{"compound": "Sr₂YbTaO₆", "space_group": "#14", "method": "PBEsol", "f-electron excitation energy to the unoccupied bands in the Hubbard-I approximation [eV]": 6.8}
{"compound": "P₂O₂F₄", "space_group": "#2", "method": "HSE06", "theoretical energy gap [eV]": 7.08}
{"compound": "K8Nb8V6O39", "space_group": "P-3m1", "method": "r2SCAN+rVV10", "cell volume per atom [Å^3/atom]": 14.7}
{"compound": "dittmarite-type KMgPO₄·H₂O", "method": "DD-r2SCANH", "excess of the smallest direct bandgap over the fundamental bandgap at the DD-r2SCANH level [eV]": 0.02}
{"compound": "Li₃Mg₂Si", "space_group": "#194", "method": "PBE", "cell volume per atom [Å^3/atom]": 17.3}
{"compound": "MnV₄O₅", "space_group": "#8", "method": "r2SCAN+U", "maximum local magnetic moment [μB]": 4.01, "net magnetization [T]": 0.00, "magnitude of the spin polarization at the Fermi level [%]": 0.0}
{"compound": "Sr₂SeI₂", "space_group": "#62", "method": "HSE06", "theoretical energy gap [eV]": 3.13}
{"compound": "FeIr", "space_group": "#221", "method": "r2SCAN", "lowest energy among non-FM spin configurations, referenced to FM [meV per magnetic atom]": -138.5}
{"compound": "KTiF₄", "space_group": "#123", "method": "PBEsol", "remark": "the magnetic order is undecided", "maximum local magnetic moment [μB]": 0.69, "net magnetization [T]": 0.12, "magnitude of the spin polarization at the Fermi level [%]": 100, "lowest energy among non-FM spin configurations, referenced to FM [meV per magnetic atom]": 0.0}
{"compound": "Mo₃AlSi₅", "space_group": "#107", "system": "no spin", "method": "r2SCAN", "rigidity modulus [GPa]": 159, "elastic modulus (E) [GPa]": 379}
{"compound": "OsB3", "space_group": "P-6m2", "method": "r2SCAN", "total magnetic moment per atom [Bohr magnetons per atom]": 0.00}
{"compound": "RaThBr6", "space_group": "Cmme", "method": "r2SCAN+rVV10", "cell volume per atom [Å^3/atom]": 34.2}
{"compound": "HfOS (hafnium oxysulfide)", "space_group": "#156", "method": "r2SCAN+D4", "total magnetic moment per atom [Bohr magnetons per atom]": 0.00}
{"compound": "GdBiI₆", "space_group": "#148", "method": "r2SCAN+rVV10", "maximum local magnetic moment [μB]": 7.01, "net magnetization [T]": 0.22, "lowest energy among non-FM spin configurations, referenced to FM [meV per magnetic atom]": 0.0}
{"compound": "NaTl₂InF₆", "space_group": "#164", "method": "PBE0", "cell volume per atom [Å^3/atom]": 24.0}
{"compound": "Na₅LiO₂Te", "space_group": "#123", "method": "PBE", "formation enthalpy [eV per atom]": -1.08}